Computed values

compound	system	functional	remark	¹⁷O quadrupole coupling constant (C_Q) [MHz]	EFG asymmetry parameter η
amorphous InGaZnO4 with a low mass density of 4.75 g cm⁻³	O atom (neighbours Zn at 1.87 Å (which has 4 O), In at 2.03 Å (4 O), In at 2.05 Å (5 O); 2.51 Å from the defect) at an O vacancy holding one H (charge +1; as H on metal; the missing O was bonded to 3 In; nearest metals In at 2.2 Å, In at 2.2 Å, In at 3.0 Å, Zn at 3.2 Å and In at 3.7 Å)	DFT (r2SCAN)	such values missed their lab check; a learned potential made the glass	5.56	0.47